Calculated properties

[r2SCAN+rVV10] rhombohedral CaLaNi2 (R3m, No. 160): La 5d orbital occupancy per atom = 2.3, occupied La 5d band center relative to the Fermi level = -1.97 eV, La 4f orbital occupancy per atom = 0.2, occupied La 4f band center relative to the Fermi level = -1.92 eV, Ni 3d orbital occupancy per atom = 8.9, occupied Ni 3d band center relative to the Fermi level = -2.11 eV
[r2SCAN+U] monoclinic Y2NiPdO6 (C2/m, No. 12): O 2p orbital occupancy per atom = 5.0, O 2p-band center vs. VBM (occupied states) = -2.95 eV
[r²SCAN] tetragonal Zr4Co3Ga16 (P4/mmm, No. 123): Zr 4d orbital occupancy per atom = 3.2, occupied Zr 4d band center relative to the Fermi level = -3.06 eV, Co 3d orbital occupancy per atom = 8.1, occupied Co 3d band center relative to the Fermi level = -2.10 eV, Ga 4s orbital occupancy per atom = 1.0, occupied Ga 4s band center relative to the Fermi level = -7.30 eV
[r²SCAN] BiPaV2O8 (I-4m2): Pa 5f orbital occupancy per atom = 1.5, occupied Pa 5f band center relative to the Fermi level = -4.19 eV, V 3d orbital occupancy per atom = 3.0, occupied V 3d band center relative to the Fermi level = -4.98 eV, O 2p orbital occupancy per atom = 4.8, occupied O 2p band center relative to the Fermi level = -5.28 eV
[r2SCAN+rVV10] cubic KRuBr6 (F-43m, No. 216): K 3p orbital occupancy per atom = 6.0, K 3p-band center vs. VBM (occupied states) = -12.63 eV, Ru 4d orbital occupancy per atom = 6.3, Ru 4d-band center vs. VBM (occupied states) = -3.89 eV, Br 4p orbital occupancy per atom = 5.3, Br 4p-band center vs. VBM (occupied states) = -1.92 eV
[r²SCAN] orthorhombic Co6ZnGa5 (Cmmm, No. 65): Co 3d orbital occupancy per atom = 8.0, occupied Co 3d band center relative to the Fermi level = -1.84 eV, Zn 3d orbital occupancy per atom = 9.9, occupied Zn 3d band center relative to the Fermi level = -7.48 eV, Ga 4s orbital occupancy per atom = 1.1, occupied Ga 4s band center relative to the Fermi level = -7.73 eV
[r²SCAN] rhombohedral La2CuZn16 (R3m, No. 160): Zn 3d orbital occupancy per atom = 10, occupied Zn 3d band center relative to the Fermi level = -7.59 eV
[r2SCAN+rVV10] rhombohedral Na2ScInBr6 (R3, No. 146): Sc 3d orbital occupancy per atom = 1.5, In 5s orbital occupancy per atom = 1.9, In 5s-band center vs. VBM (occupied states) = -2.25 eV, In 5p orbital occupancy per atom = 0.8, Br 4p orbital occupancy per atom = 5.5, Br 4p-band center vs. VBM (occupied states) = -2.40 eV
[r2SCAN+U] K3PuO4(OH)2·2H2O (P21/c): O 2p orbital occupancy per atom = 4.8, O 2p-band center vs. VBM (occupied states) = -2.34 eV, H 1s orbital occupancy per atom = 0.3, H 1s-band center vs. VBM (occupied states) = -6.35 eV
[r2SCAN+rVV10] monoclinic PdSbTe4 (P2/m, No. 10): Pd 4d orbital occupancy per atom = 9.2, occupied Pd 4d band center relative to the Fermi level = -3.69 eV, Sb 5s orbital occupancy per atom = 1.8, occupied Sb 5s band center relative to the Fermi level = -9.40 eV, Sb 5p orbital occupancy per atom = 2.9, Te 5s orbital occupancy per atom = 1.9
[r²SCAN] hexagonal Ho3Mn3Ga2Si (P-62m, No. 189): Ho 5d orbital occupancy per atom = 2.2, occupied Ho 5d band center relative to the Fermi level = -2.08 eV, Mn 3d orbital occupancy per atom = 5.5, occupied Mn 3d band center relative to the Fermi level = -3.20 eV, Ga 4s orbital occupancy per atom = 1.2, occupied Ga 4s band center relative to the Fermi level = -6.41 eV
[r²SCAN] hexagonal NiRhP (P-62m, No. 189): Ni 3d orbital occupancy per atom = 8.8, occupied Ni 3d band center relative to the Fermi level = -2.45 eV, Rh 4d orbital occupancy per atom = 8.3, occupied Rh 4d band center relative to the Fermi level = -2.96 eV, P 3p orbital occupancy per atom = 3.6, occupied P 3p band center relative to the Fermi level = -5.84 eV
[r²SCAN] Ca2MnPd5Cu2 (P4/mbm): Mn 3d orbital occupancy per atom = 5.3, occupied Mn 3d band center relative to the Fermi level = -3.53 eV, Pd 4d orbital occupancy per atom = 9.5, occupied Pd 4d band center relative to the Fermi level = -2.80 eV, Cu 3d orbital occupancy per atom = 9.8, occupied Cu 3d band center relative to the Fermi level = -2.70 eV
[r²SCAN] hexagonal V4SnSiC2 (P-6m2, No. 187): V 3d orbital occupancy per atom = 3.9, occupied V 3d band center relative to the Fermi level = -2.69 eV, Sn 5s orbital occupancy per atom = 1.4, occupied Sn 5s band center relative to the Fermi level = -8.21 eV, Sn 5p orbital occupancy per atom = 2.8, Si 3p orbital occupancy per atom = 2.9
[r²SCAN] orthorhombic YB2C (Pbam, No. 55): Y 4d orbital occupancy per atom = 1.9, occupied Y 4d band center relative to the Fermi level = -3.93 eV, B 2p orbital occupancy per atom = 2.4, occupied B 2p band center relative to the Fermi level = -5.05 eV, C 2p orbital occupancy per atom = 3.3, occupied C 2p band center relative to the Fermi level = -5.09 eV
[r²SCAN] tetragonal MnRu3Al4 (I4/mmm, No. 139): Mn 3d orbital occupancy per atom = 5.6, occupied Mn 3d band center relative to the Fermi level = -3.06 eV, Ru 4d orbital occupancy per atom = 7.7, occupied Ru 4d band center relative to the Fermi level = -2.31 eV, Al 3p orbital occupancy per atom = 2.1, occupied Al 3p band center relative to the Fermi level = -3.89 eV
[r²SCAN] ZrNi9Sn2 (P4/mmm): Sn 5p orbital occupancy per atom = 3.0, occupied Sn 5p band center relative to the Fermi level = -4.58 eV
[r²SCAN] Ni2In-type MnFeGe: Mn 3d orbital occupancy per atom = 5.8, occupied Mn 3d band center relative to the Fermi level = -2.94 eV, Fe 3d orbital occupancy per atom = 6.8, occupied Fe 3d band center relative to the Fermi level = -2.50 eV, Ge 4s orbital occupancy per atom = 1.5, occupied Ge 4s band center relative to the Fermi level = -9.97 eV
[r2SCAN+rVV10] monoclinic BiGa2AlSe6 (C2/c, No. 15): Bi 6s orbital occupancy per atom = 2.0, Bi 6s-band center vs. VBM (occupied states) = -9.75 eV, Bi 6p orbital occupancy per atom = 2.3, Ga 4s orbital occupancy per atom = 1.0, Ga 4s-band center vs. VBM (occupied states) = -7.03 eV, Ga 4p orbital occupancy per atom = 1.7
[r2SCAN+rVV10] Ba6Nb5S17 (P1): Ba 5p orbital occupancy per atom = 6.0, Ba 5p-band center vs. VBM (occupied states) = -13.62 eV, Nb 4d orbital occupancy per atom = 3.9, S 3p orbital occupancy per atom = 4.8, S 3p-band center vs. VBM (occupied states) = -3.39 eV
[r²SCAN] hexagonal Ti4C3P (P6_3/mmc, No. 194): Ti 3d orbital occupancy per atom = 2.8, C 2p orbital occupancy per atom = 3.4, occupied C 2p band center relative to the Fermi level = -3.29 eV, P 3p orbital occupancy per atom = 3.8, occupied P 3p band center relative to the Fermi level = -3.57 eV
[r²SCAN] orthorhombic KHCO2 (Cmcm, No. 63): K 3p orbital occupancy per atom = 6.0, K 3p-band center vs. VBM (occupied states) = -11.41 eV, H 1s orbital occupancy per atom = 0.8, H 1s-band center vs. VBM (occupied states) = -5.20 eV, C 2p orbital occupancy per atom = 2.0, C 2p-band center vs. VBM (occupied states) = -5.55 eV
[r2SCAN+U] monoclinic Cu8Fe2O5(PO4)4 (C2/m, No. 12): Cu 3d orbital occupancy per atom = 9.2, Cu 3d-band center vs. VBM (occupied states) = -3.58 eV, Fe 3d orbital occupancy per atom = 5.6, Fe 3d-band center vs. VBM (occupied states) = -6.66 eV, P 3p orbital occupancy per atom = 1.0, P 3p-band center vs. VBM (occupied states) = -6.25 eV
[r²SCAN] rhombohedral Na3Ag(NO3)4 (R32, No. 155): Ag 4d orbital occupancy per atom = 9.9, Ag 4d-band center vs. VBM (occupied states) = -1.05 eV, N 2p orbital occupancy per atom = 1.8, N 2p-band center vs. VBM (occupied states) = -8.31 eV, O 2p orbital occupancy per atom = 4.5, O 2p-band center vs. VBM (occupied states) = -3.69 eV